{"compound": "(100) germanium substrate, originally bare with buckled dimers in a p(2×2) pattern, that has taken up 6.3 × 10¹⁴ Br atoms cm⁻²", "system": "recoil ejection of Br from the surface, Br knocked outward at 0° to the surface normal, no atom higher, 1 Br-Ge bond to the substrate, 1.28 nm² supercell at 0 K", "method": "r²SCAN", "remark": "this method missed its lab check on differences between elements' cohesive energies", "frozen-geometry removal energy E_rem of neutral Br [eV]": 3.14}
{"compound": "rearranged form of bare monoclinic ZrO2(001)", "system": "recoil ejection of O from the surface, kick along the outward normal to the O atom, which has 2 O-Zr bonds to the surface and is outermost, 1.07 nm² cell at 0 K", "method": "RPBE on r²SCAN geometries", "remark": "not checked against measurements", "frozen-geometry removal energy E_rem of neutral O [eV]": 8.91}
{"compound": "monolayer of MoS2, then modified (S replaced by 2 O: 5.7 per nm²)", "system": "recoil ejection of Mo from the surface, Mo pushed directly away from the surface along its normal, 3 Mo-S and 3 Mo-O bonds holding it, 3.67 Å beneath the uppermost atom, 1.40 nm² cell at 0 K", "method": "PBEsol on r²SCAN geometries", "remark": "not checked against measurements", "frozen-geometry removal energy E_rem of neutral Mo [eV]": 14.55}
{"compound": "α-quartz SiO2(10-10) with 7.6 vicinal silanols per nm²", "system": "recoil ejection of Si(OH) from the surface, whole Si(OH) group kicked along the outward surface normal, 3 Si–O bonds to the surface, group's Si atom 1.35 Å below the topmost atom, 1.31 nm² cell, 0 K", "method": "PBEsol on r²SCAN geometries", "remark": "not checked against measurements", "energy cost of removing a neutral Si(OH) group with both fragment and surface held rigid [eV]": 16.63}
{"compound": "amorphous HfO2 loaded with 0.8 nm⁻² HF, starting from the bare surface", "system": "recoil ejection of F from the surface, F knocked outward at 0° to the surface normal, starting 0.21 Å below the highest atom, 1 F-Hf bond to the substrate, 1.19 nm² supercell at 0 K", "method": "HSE06 on r²SCAN geometries", "remark": "not checked against measurements; a learned potential made the glass", "frozen-geometry removal energy E_rem of neutral F [eV]": 7.04}
{"compound": "initially bare Si(100), with buckled dimers (p(2×2)), then modified (added Br: 8.5 per nm²)", "system": "recoil ejection of SiBr3 from the surface, kick along the outward normal to the group SiBr3 as a whole, which has 1 Si-Si bond to the surface and whose Si lies 1.48 Å below the highest atom, 1.18 nm² cell at 0 K", "method": "r²SCAN+rVV10 on r²SCAN geometries", "remark": "the same calculation in r2SCAN missed its lab check on differences between elements' cohesive energies", "energy cost of removing a neutral SiBr3 group with both fragment and surface held rigid [eV]": 2.82}
{"compound": "clean Al(110) surface after addition of 17.8 F/nm²", "system": "recoil ejection of F from the surface, fluorine at the very top of the slab, attached through 2 F–Al bonds, recoiling perpendicularly outward, 0 K, 0.90 nm² cell", "method": "PBEsol on r²SCAN geometries", "remark": "the same calculation in r2SCAN missed its lab check on differences between elements' cohesive energies", "frozen-geometry removal energy E_rem of neutral F [eV]": 8.08}
{"compound": "bare alpha-Al2O3(0001)", "system": "recoil ejection of Al from the surface, kick 50° from the outward normal at a random open azimuth to the outermost Al, which has 3 Al-O bonds to the surface, 1.37 nm² cell at 0 K", "method": "HSE06 on r²SCAN geometries", "remark": "not checked against measurements", "frozen-geometry removal energy E_rem of neutral Al [eV]": 14.15}
{"compound": "clean Mo(110) surface after addition of 7.2 Br/nm²", "system": "recoil ejection of MoBr2 from the surface, kick along the outward normal to the group MoBr2 as a whole with ligands that it shared with its neighbours, which has 10 Mo-Mo and 4 Br-Mo bonds to the surface and whose Mo lies 2.08 Å below the highest atom, 0.84 nm² cell at 0 K", "method": "r²SCAN+rVV10 on r²SCAN geometries", "remark": "the same calculation in r2SCAN missed its lab check on differences between elements' cohesive energies", "energy cost of removing a neutral MoBr2 group with both fragment and surface held rigid [eV]": 10.33}
{"compound": "AlN(0001) carrying 3 F per 4 outermost Al", "system": "recoil ejection of AlF2 from the surface, outward normal recoil on the AlF2 moiety as a whole, bridging ligands shared with neighbours included, surface coordination 3 Al-N/2 F-Al, Al 1.69 Å down from the highest atom, 1.00 nm² surface cell, 0 K", "method": "PBEsol on r²SCAN geometries", "remark": "not checked against measurements", "energy cost of removing a neutral AlF2 group with both fragment and surface held rigid [eV]": 13.32}
{"compound": "bare In0.5Ga0.5As(110) slab", "system": "recoil ejection of Ga from the surface, recoil of an Ga lying 0.84 Å below the topmost atom (3 Ga-As bonds to the surface) at 50° to the outward normal, random open azimuth, 1.46 nm² supercell at 0 K", "method": "HSE06 on r²SCAN geometries", "remark": "not checked against measurements", "frozen-geometry removal energy E_rem of neutral Ga [eV]": 5.82}
{"compound": "initially bare diamond(100), with symmetric dimers (2×1), then modified (added F: 2.0 per nm²)", "system": "recoil ejection of F from the surface, F knocked outward at 0° to the surface normal, no atom higher, 1 F-C bond to the substrate, 1.01 nm² supercell at 0 K", "method": "r²SCAN+rVV10 on r²SCAN geometries", "remark": "the same calculation in r2SCAN missed its lab check on differences between elements' cohesive energies", "frozen-geometry removal energy E_rem of neutral F [eV]": 5.12}
{"compound": "clean W(110) surface after addition of 7.1 F/nm²", "system": "recoil ejection of WF2 from the surface, kick along the outward normal to the group WF2 as a whole with ligands that it shared with its neighbours, which has 10 W-W and 3 F-W bonds to the surface and whose W lies 1.55 Å below the highest atom, 0.85 nm² cell at 0 K", "method": "r²SCAN+rVV10 on r²SCAN geometries", "remark": "the same calculation in r2SCAN missed its lab check on differences between elements' cohesive energies", "energy cost of removing a neutral WF2 group with both fragment and surface held rigid [eV]": 13.13}
{"compound": "reconstructed a-InGaZnO4 surface with OH, where Br has displaced OH at 6.9 per square nanometre", "system": "recoil ejection of ZnBr from the surface, kick along the outward normal to the group ZnBr as a whole with ligands that it shared with its neighbours, which has 2 Zn-O, 1 Zn-Br, 1 Br-In and 1 Br-Zn bonds to the surface and whose Zn lies 1.66 Å below the highest atom, 1.16 nm² cell at 0 K", "method": "r²SCAN+rVV10 on r²SCAN geometries", "remark": "not checked against measurements; a learned potential made the glass", "energy cost of removing a neutral ZnBr group with both fragment and surface held rigid [eV]": 6.77}
{"compound": "clean Cu(111) surface after addition of 13.7 Br/nm²", "system": "recoil ejection of CuBr from the surface, collective kick of the CuBr unit (shared ligands in) along the surface normal, outward, 3 Cu–Br and 1 Br–Cu bonds to the surface, Cu at −1.39 Å relative to the highest atom, 0.66 nm² cell, 0 K", "method": "RPBE on r²SCAN geometries", "remark": "the same calculation in r2SCAN missed its lab check on differences between elements' cohesive energies; may be of another electronic state than r2SCAN's", "energy cost of removing a neutral CuBr group with both fragment and surface held rigid [eV]": 2.47}
{"compound": "MgO(100), initially bare, with O swapped for 2 F at 11.4 nm⁻²", "system": "recoil ejection of MgF4 from the surface, collective kick of the MgF4 unit (shared ligands in) along the surface normal, outward, 1 Mg–F and 7 F–Mg bonds to the surface, Mg at −0.45 Å relative to the highest atom, 1.41 nm² cell, 0 K", "method": "r²SCAN+rVV10 on r²SCAN geometries", "remark": "not checked against measurements; may be of another electronic state than r2SCAN's", "energy cost of removing a neutral MgF4 group with both fragment and surface held rigid [eV]": 18.91}
{"compound": "GaAs(100)-(2×2), ending in As dimers with one H each", "system": "recoil ejection of H from the surface, kick along the outward normal to the H atom, which has 1 H-As bond to the surface and is outermost, 1.28 nm² cell at 0 K", "method": "HSE06 on r²SCAN geometries", "remark": "not checked against measurements", "frozen-geometry removal energy E_rem of neutral H [eV]": 3.12}
{"compound": "reconstructed, unterminated β-Si3N4(0001) slab", "system": "recoil ejection of Si from the surface, recoil of an Si lying 0.66 Å below the topmost atom (3 Si-N bonds to the surface) at 50° to the outward normal, random open azimuth, 1.50 nm² supercell at 0 K", "method": "r²SCAN+rVV10 on r²SCAN geometries", "remark": "not checked against measurements", "frozen-geometry removal energy E_rem of neutral Si [eV]": 13.30}